Computed values

Hf3Sc2YN6(010) surface [C2/m], film thickness 14.4 Å
functional: HSE06
WF: 2.47 eV

AlAu2Zr(10-10) surface [P6_3/mmc], film thickness 3.8 Å
functional: MS-B86bl
WF: 3.86 eV

InAu2Y(10-10) surface [P6_3/mmc], film thickness 12.2 Å
functional: HSE06
WF: 3.65 eV

Pd4Te [P-421c], (001) surface, 8.6 Å film
functional: r2SCAN
WF: 4.71 eV

AlAu(110) surface [P4/nmm], film thickness 10.0 Å
functional: r2SCAN+SOC
WF: 4.58 eV

NbTiCN(001) surface [C2/m], film thickness 15.5 Å
functional: HSE06
WF: 3.00 eV

Pd2IrTe6(10-10) surface [P-31m], film thickness 18.5 Å
functional: PBEsol
WF: 4.74 eV

CuPtSb [Cmce], (110) surface, 9.8 Å film
functional: r2SCAN
WF: 4.59 eV

SnTa4C2P(11-20) surface [P-6m2], film thickness 8.1 Å
functional: vdW-DF2
WF: 4.56 eV

HfTaW2Si2 [Fmm2], (110) surface, 8.7 Å film
functional: OFR2
WF: 4.01 eV

Ti4MgN5(010) surface [Immm], film thickness 4.2 Å
functional: HSE06
remark: doubtful
WF: 2.54 eV

PdSr2, (001) slab, thickness ~10 Å, Ca replacing the outermost Sr atoms
functional: PBEsol
WF: 2.58 eV